{"formula": "trigonal ZnSb2O6 (zinc antimonate)", "sg": "P-31m, No. 162", "xc": "r2SCAN shifted to the HSE06 gap", "refractive index at long wavelengths": 1.94, "electronic permittivity": 3.75, "refractive index at 589 nm": 1.97, "birefringence at long wavelengths": 0.075, "birefringence at 589 nm": 0.072, "Abbe number": 34}
{"formula": "rhombohedral PdSe2 (palladium diselenide)", "sg": "R-3m, No. 166", "xc": "r2SCAN+rVV10", "states at the Fermi level [per eV per atom]": 0.33}